[rev-vdW-DF2] interstitial H in the Ir(111) subsurface, least strongly bound atom of the H adlayer (10.3 nm⁻², 6 per cell), lowest-energy site at a depth of 2.15 to 4.3 Å, other adatoms remaining on the surface (remark: this method missed its lab check on pure metals): E_rel with respect to H_ads = 1.41 eV
[BEEF-vdW on rescaled rev-vdW-DF2 geometries] interstitially dissolved H in the subsurface region of Al3Sc(111) terminated by Al and Sc, least strongly bound atom of the H adlayer (10.3 nm⁻², 9 per cell), lowest-energy site at a depth of 2.15 to 4.3 Å, other adatoms remaining on the surface (remark: the same calculation in rev-vdW-DF2 missed its lab check on pure metals): E_rel with respect to H_ads = 0.76 eV
[BEEF-vdW on rescaled rev-vdW-DF2 geometries] subsurface interstitial H under the Rh(111) surface, the most weakly bound atom of an adsorbed layer of 10.6 H atoms/nm² (6 per cell), with the others left on the surface, most stable site 2.15 to 4.3 Å deep (remark: the same calculation in rev-vdW-DF2 missed its lab check on pure metals): E_rel with respect to H_ads = 0.72 eV
[r2SCAN+rVV10 on rescaled rev-vdW-DF2 geometries] subsurface hydrogen occupying an interstitial position in Al-terminated theta-CuAl2(001), least strongly bound atom of the H adlayer (9.6 nm⁻², 7 per cell), lowest-energy site at a depth of 2.15 to 5 Å, other adatoms remaining on the surface (remark: the same calculation in rev-vdW-DF2 missed its lab check on pure metals): E_rel with respect to H_ads = 0.47 eV
[r2SCAN+rVV10 on rescaled rev-vdW-DF2 geometries] interstitial H in the Ru(0001) subsurface, least strongly bound atom of the H adlayer (15.7 nm⁻², 9 per cell), lowest-energy site at a depth of 2.15 to 4.3 Å, other adatoms remaining on the surface (remark: the same calculation in rev-vdW-DF2 missed its lab check on pure metals): E_rel with respect to H_ads = 0.88 eV
[r2SCAN+rVV10 on rescaled rev-vdW-DF2 geometries] subsurface interstitial H under the Si-terminated C54-TiSi2(111) surface, axes a < b < c, the most weakly bound atom of an adsorbed layer of 10.3 H atoms/nm² (7 per cell), with the others left on the surface, most stable site 2.15 to 4.3 Å deep (remark: the same calculation in rev-vdW-DF2 missed its lab check on pure metals; the clean surface is partly reconstructed; the layer reconstructs the surface, and other reconstructions may be lower): E_rel with respect to H_ads = 0.63 eV
[BEEF-vdW on rescaled rev-vdW-DF2 geometries] interstitial H in the Pt(111) subsurface, least strongly bound atom of the H adlayer (14.8 nm⁻², 7 per cell), lowest-energy site at a depth of 2.15 to 4.3 Å, other adatoms remaining on the surface (remark: the same calculation in rev-vdW-DF2 missed its lab check on pure metals): E_rel with respect to H_ads = 0.71 eV